First-principles data

We ran r2SCAN molecular dynamics on the recoil ejection of Si from the surface of amorphous SiO₂ with 1.4 free OH groups per nm² (kick along the outward normal to the Si atom, which has 4 Si-O bonds to the surface and lies 1.27 Å below the highest atom, 1.45 nm² cell at 0 K) (remark: not checked against measurements; a learned potential made the glass) and found that its recoil energy threshold is 22.8 eV and its ratio of threshold recoil energy to frozen-atom removal energy is 1.17.

We ran r2SCAN on a V_O–F pair near the Al₂SiO₅/GaN(0001) heterointerface (1.1 Å into the amorphous Al2SiO5 from interface 2, the N face, (000-1), of GaN against Al2SiO5) (remark: one site in one model; not checked against measurements) and found that its F binding energy at fixed charge state q = +1 (free-atom reference, positive = bound) is 6.86 eV and its F binding energy relative to the gas-phase atom (positive when bound, electron chemical potential at the GaN CBM) is 5.78 eV.

When C on the O site neighboring Y on the Hf site in m-HfO₂ (charge +2, spin 1/2, on the O site with 3 Hf at a mean 2.08 Å, about C1 symmetry, nucleus: Y with 6 O at 2.14 to 2.29 Å and 1 C at 2.66 Å, part of the defect, 2.66 Å from the atom with the most spin) is calculated with DD-PBE0 on HSE06 geometries, the Voronoi atomic spin population ρ is 0.000 electrons.

We ran r2SCAN+rVV10 on aluminum-doped Hf₀.₂₅Zr₀.₇₅O₂, monoclinic P21/c polymorph, 6.25% cation-site substitution, 1.56% of O sites vacant as compensation (stress-free, one quasi-random Zr23Hf7Al2O63 cell) and found that its effective coordination number (ECN) of Al is 5.2, its mean bond length around Al is 1.921 Å, its effective coordination number (ECN) of Zr is 6.5, its mean bond length around Zr is 2.130 Å, its effective coordination number (ECN) of Hf is 6.7 and its mean bond length around Hf is 2.127 Å.

We ran LAK on r2SCAN geometries on an O atom (bonded to 2 In and 2 Zn; 3.25 Å from the defect) at an O vacancy (charge +2; the missing O was bonded to 3 In and 1 Zn; nearest metals In at 2.2 Å, Zn at 2.2 Å, In at 2.5 Å, In at 2.5 Å and Zn at 3.2 Å) in amorphous In-Zn mixed oxide with a molar In-to-Zn ratio of 1:2 (remark: such values missed their lab check; a learned potential made the glass; includes a lasting rearrangement of the glass) and found that its ¹⁷O quadrupolar coupling constant C_Q is -3.02 MHz.

When the etch step (*Ge)2(*GeI)GeI + H2O(g) → (*Ge)2(*GeI)Ge(OH) + HI(g) (H2O replacing I) on I-Ge(100) surface (2×1, 1 I on each dimer atom) (1.28 nm² cell) is calculated with HSE06-D3(BJ)//r2SCAN+rVV10 (remark: not checked against measurements), the binding energy of the reactant to the surface (negative if bound) is -0.30 eV, the overall reaction energy (isolated reactants to isolated products) is 0.94 eV, the final-state energy relative to the separated reactants (products still adsorbed) is 0.52 eV and the energy required to desorb the volatile reaction product is 0.42 eV.

When the gas-phase abstraction Cu(dmap)2 + OH → Cu(CH3N(CH3)CH2C(CH3)O)(dmap) + H2O (dmap: 1-dimethylamino-2-propoxide) is calculated with ωB97X-D3(BJ), the reaction entropy change ΔS at 298 K and a pressure of 1 bar is 22.5 J/(mol K) and the change in zero-point energy on reaction is -2.8 kJ/mol.

We ran r2SCAN on r2SCAN+rVV10 geometries on a surface Pt atom (bonded to H and 9 Pt, and to Si of the adsorbate; 0.1 Å above the adsorbate-free surface's top heavy atom; one of 2 alike) beside reacted SiH4 (split into SiH (on Pt) and 3 × H (on Pt)) on adsorbate-free Pt (111) facet (coverage 0.94 per nm²) (remark: other products may be lower) and found that its ground-state Bader charge of Pt is -0.43 e and its final-state partial charge on Pt from Bader analysis, including the charge of the core hole is -0.28 e.

When the mean spectrum of 64 random O atoms in amorphous In-Ga mixed oxide with a molar In-to-Ga ratio of 1:5 (defect-free, 1 eV broadening, energy scale calibrated to ZnO's measured peak) is calculated with r2SCAN with a full core hole (remark: such values missed their lab check; a learned potential made the glass), the O K-edge absorption onset at a cross section of 0.25 Mb is 532.60 eV, the center of mass of the O K-edge XAS spectrum between 528 and 548 eV is 538.85 eV and the X-ray energy at which the O K-edge absorption has its only peak is 534.6 eV.

We ran rev-vdW-DF2 on CH₃CCH₂N(CH₃)CH₃* on Al-terminated Ni₂Al₃(10-11) and found that its minimum adsorbate–surface C–Al distance is 2.07 Å, its minimum adsorbate–surface N–Al distance is 2.15 Å, its C–C bond distance in the adsorbate is 1.53 Å and its longest intra-adsorbate C-N bond length is 1.52 Å.

We ran DD-PBE0 on HSE06 geometries on N on the O site neighboring P on the Si site in tetragonal HfSiO₄ [I4₁/amd] (charge -1, spin 1/2, about C1 symmetry, nucleus: Si with 4 O at 1.61 to 1.63 Å, 3.65 Å from the atom with the most spin) (remark: this charge is never the stable one; the isotropic part lacks core polarization) and found that its Fermi-contact hyperfine coupling a for silicon-29 is -0.63 MHz and its A_dip(²⁹Si) (A∥ = A_iso + 2A_dip) is -0.94 MHz.

When polar orthorhombic (Pca21) ZrO2 with Ge on 6.25% of the cation sites and Ti on 6.25% of the cation sites (stress-free, one quasi-random Zr28Ge2Ti2O64 cell, single domain, axis 1 the long one and 3 along the polarization as counted from fluorite) is calculated with PBEsol (remark: not checked against measurements), the elastic modulus C11 is 223 GPa, the elastic modulus C22 is 336 GPa, the elastic modulus C33 is 351 GPa, the elastic modulus C23 is 111 GPa, the elastic modulus C13 is 62 GPa and the elastic modulus C12 is 76 GPa.

We ran rev-vdW-DF2 on an ordered monolayer of the sulfonic acid C8H18O3S (R-SO3H → RSO3* + H*, R = octyl, H* on a surface anion) on uncoated rutile-phase TiO₂(110) (2.61 molecules per nm², 1 per cell) (remark: this kind of calculation missed its lab check; sensitive to the slab's thickness; such tilts were far too large) and found that its inclination of the molecular tails to the surface normal is 61 °.

We ran r2SCAN with semicore states on a Zn atom (bonded to 4 O at 1.95 to 2.05 Å) in amorphous In-Zn oxide (In:Zn = 2:1) (defect-free, quenched sample 5) (remark: such values missed their lab check; a learned potential made the glass) and found that its ⁶⁷Zn quadrupolar coupling constant C_Q is -13.5 MHz.

We ran r2SCAN on Ir migration by the interstitial mechanism in TaC [Fm-3m] and found that its Bader atomic charge of iridium in the transition-state configuration is -0.44 e, its Ir magnetic moment at the saddle point is 0 Bohr magnetons, its relaxation volume at the saddle point is 26.6 Å3, its shortest Ir-C interatomic distance at the saddle point is 1.94 Å and its shortest Ir-Ta interatomic distance at the saddle point is 2.17 Å.

When a bilayer of GaSe-type GaInS2 (S-In-Ga-S from the bottom) on ZrS2 in AbC BccB stacking (sites lettered from the bottom, anions in capitals, strained to a common lattice) is calculated with rev-vdW-DF2 with spin-orbit coupling (remark: not checked against measurements), the VB maximum position w.r.t. the vacuum above the slab (at 0.24 of the Γ→K segment) is -6.223 eV, the wavefunction weight on layer 1 from the bottom at the valence band edge Ev is 33 %, the wavefunction weight on layer 2 from the bottom at the valence band edge Ev is 67 %, the conduction band minimum at M relative to the top vacuum level is -5.084 eV, the proportion of the conduction-band-edge state localised in layer 1 from the bottom is 99 % and the proportion of the conduction-band-edge state localised in layer 2 from the bottom is 1 %.

When non-polar orthorhombic (Pbcn) HfO2 with Be on 3.12% of the cation sites and compensating vacancies on 1.56% of the O sites (clamped to the polar phase's (001) plane at -2% biaxial strain, in its own lowest orientation, one quasi-random Hf31BeO63 cell) is calculated with r2SCAN+rVV10 (remark: not checked against measurements), the energy difference from the polar Pca2_1 film, E − E_film(Pca2_1) is 30.2 meV per formula unit.

We ran HISS on near-interfacial O_i defect in an a-HfO₂/a-InGaZn₄O₇ stack (0.3 Å into the amorphous HfO2 from interface 2, bonded to 1 O at charge +2, bonded to 1 Hf + 1 In + 1 Zn at charge -2) (remark: one site in one model; a metastable level in HSE06; includes a wider rearrangement of the stack; not converged with the cell's size; the same calculation in HSE06 missed its lab check) and found that its ε(-1/-2) − E_VBM, a-InGaZn₄O₇ is 2.18 eV.

We ran r2SCAN on hydrogen interstitial defect in amorphous In-Al-Zn oxide of metal composition In:Al:Zn = 3:1:2 (charge 0, as a hydroxyl whose O is bonded to Zn at 2.02 Å, In at 2.31 Å, In at 2.43 Å, with the next O 1.8 Å from H) (remark: a learned potential made the glass) and found that its O-H bond length is 0.974 Å and its Bader charge of H is 0.57 e.

When the band of the antisymmetric C-H stretch of CH3 bonded to N (the 2nd highest in wavenumber of 3 such; 4 modes per cell) at the reacting site after the step N-H* + Hf(NMe2)4 → N-Hf(NMe2)3* + HNMe2 on β-Si3N4(10-10) with 4.5 NH2 and 4.5 NH per nm² (1.3 nm² cell) is calculated with PBEsol (remark: the product may have lower forms), the mean internuclear distance r of the bonds taking part in the stretch is 1.114 Å.

When a bilayer of ZrSSe (Se-Zr-S from the bottom) on ZrSe2 midway between AbC AbC and AbC BcA stacking (sites lettered from the bottom, anions in capitals, strained to a common lattice) is calculated with HSE06-D3(BJ) on r2SCAN+rVV10 geometries (remark: not checked against measurements; sensitive to the layer spacing, which this method didn't relax), the stacking energy relative to AbC AbC is 46.69 meV per unit cell.

We ran r2SCAN on bulk InAs (F-43m) in which 3.12% of the arsenic sites are occupied by chlorine (impurity density 5.6×10²⁰ cm⁻³) (periodic array of neutral dopants, at the undoped r2SCAN+rVV10 lattice, site symmetry mm2, no spin-orbit coupling) (remark: not checked against measurements; the host is distorted throughout the cell) and found that its energy shift upon doping of the lowest component of the split valence band maximum is -0.096 eV, its VBM spectral weight (lowest split component) is 58 %, its shift of the second-lowest VBM sublevel (doped − undoped) is -0.001 eV and its spectral weight of the second-lowest sublevel of the split valence band edge is 28 %.

We ran r2SCAN+rVV10 on the etch step *GaF + *NH + HF(g) + HF(g) → *GaF-F + *NH-H + HF(g) (HF splitting its H-F bond over GaF and NH, with a second HF as the proton's relay) on GaN(10-10) with each surface Ga terminated by one F and each surface N by one H (0.99 nm² cell) (remark: the saddle covers only a later part of the step; charges from the smooth valence density) and found that its QTAIM charge of the reacting Ga atom in the transition state is 1.83 e and its QTAIM charge of the reacting N atom in the transition state is -1.55 e.

When an O atom (bonded to 1 Ga and 2 Zn; 2.98 Å from the defect) at interstitial H (charge -1; as a hydroxyl; nearest metals Ga at 2.2 Å, Ga at 2.5 Å, Zn at 2.6 Å, Zn at 2.6 Å and Zn at 2.9 Å) in amorphous Ga-Zn mixed oxide with a molar Ga-to-Zn ratio of 1:5 is calculated with r2SCAN (remark: not checked against measurements; a learned potential made the glass; it may ionize in a larger cell; metals trap two of the electrons, and in HSE06 such forms are almost never as stable as charge +1; without the cell's charged background, about 0.2 eV higher per unit of positive charge; with the core hole its sign may differ), the O 1s BE shift (initial state only) vs. mean O BE of the defect-free film is -0.17 eV and the O 1s BE shift (initial state only, same atom, defective minus pristine) is -0.04 eV.

We ran HSE06 at r2SCAN's lattice on a substitutional S impurity neighboring a substitutional Se impurity in diamond cubic Si [Fd-3m] (charge +1, C3v symmetry) and found that its average distance between the defect S and its 3 neighbouring Si atoms in a supercell of 64 lattice sites sampled at a single k-point is 2.284 Å.

We ran HSE06 on C on the N site neighboring Ga on the Al site in wurtzite AlN [P6₃mc] (charge +1, spin 1, about C1 symmetry, nucleus: Al with 3 N at 1.85 to 1.89 Å and 1 C at 1.98 Å, 1.98 Å from the atom with the most spin) (remark: the isotropic part lacks core polarization) and found that its a_iso(²⁷Al) is -19.0 MHz and its axial part b of the aluminum-27 hyperfine interaction (A∥ = A_iso + 2b) is 2.29 MHz.

We ran ωB97M-V//ωB97X-D3(BJ) on the gas-phase ligand exchange TaH3Cp2 + SiH3N(CH3)2 → TaH2(N(CH3)2)Cp2 + SiH4 and found that its transmission coefficient κ (Eckart tunneling, highest TS, 100 °C) is 1, its transmission coefficient κ (Eckart tunneling, highest TS, 200 °C) is 1, its transmission coefficient κ (Eckart tunneling, highest TS, 300 °C) is 1 and its transmission coefficient κ (Eckart tunneling, highest TS, 400 °C) is 1.

We ran r2SCAN on an O atom (bonded to 1 In, 1 Ga and 1 Zn; 3.62 Å from the defect) at an O vacancy holding two H (charge +2; as one H on metal and a hydroxyl; the missing O was bonded to 2 In and 1 Ga; nearest metals Ga at 1.8 Å, In at 2.1 Å, In at 2.5 Å, Ga at 2.9 Å and Zn at 3.1 Å) in amorphous In-Ga-Zn oxide (In:Ga:Zn = 2:3:1) (remark: such values missed their lab check; a learned potential made the glass; the sign means little, as η is near 1) and found that its ¹⁷O quadrupolar coupling constant C_Q is -5.48 MHz and its EFG asymmetry parameter η is 0.99.

When a zirconium adatom on palladium (100) is calculated with transition-state theory on PBEsol (remark: the same calculation in r2SCAN+rVV10 missed its lab check on barriers), the adatom hop rate per path along the easy diffusion direction at 25 °C is 1.3e-09 s⁻¹, the adatom hop rate per path along the easy diffusion direction at 100 °C is 2.6e-05 s⁻¹, the adatom hop rate per path along the easy diffusion direction at 250 °C is 2.0 s⁻¹ and the adatom hop rate per path along the easy diffusion direction at 400 °C is 1000 s⁻¹.

When the reaction 31 Ni(Me-amd)2(g) + 12 SiHCl3(g) → Ni31Si12(s) + 62 CH3NC(CH3)NCH2(g) + 19 H2(g) + 36 HCl(g) (Me-amd: N,N'-dimethylacetamidinate) is calculated with optB88-vdW//rev-vdW-DF2 (remark: this method missed its lab check, putting depositions too far uphill), the electronic energy of reaction is 66.76 eV, the reaction free energy ΔG(T = 200 °C, pi = 1 bar for each gas) is 5.21 eV, the reaction free energy ΔG(T = 300 °C, pi = 1 bar for each gas) is -5.55 eV and the reaction free energy ΔG(T = 400 °C, pi = 1 bar for each gas) is -16.34 eV.

We ran LDA on Pca2_1 HfO₂:(La,Y) with 3.12% La and 3.12% Y on the cation sublattice and 1.56% charge-compensating V_O on the O sublattice (stress-free, one quasi-random Hf30LaYO63 cell, uniform polarization reversal with oxygen crossing the cation planes, through Pbcm) (remark: the same calculation in r2SCAN+rVV10 missed its lab check; real films switch at far lower fields) and found that its Ec,int from the path's maximum slope, forward direction is 18.9 MV/cm and its backward-switching intrinsic Ec, from the steepest gradient of the energy–polarization path is 19.0 MV/cm.

When an I interstitial in cubic Ni [Fm-3m] (ferromagnetic, another low site, I takes a site of Ni and pushes that atom out, I next to 13 Ni, host Ni displaced off the lattice sites, 0.00 Å from the nearest ideal Ni site) is calculated with r2SCAN on rescaled RPBE geometries (remark: not checked against measurements; the lowest interstitial has a host atom off its site, which may take a high barrier to reach; the small cell strains the interstitial, raising its energy; this functional tends to overestimate metals' moments), the energy relative to the lowest-energy RPBE site, with I beside 12 Ni neighbors and host Ni displaced from lattice sites, ZPE excluded is 0.00 eV.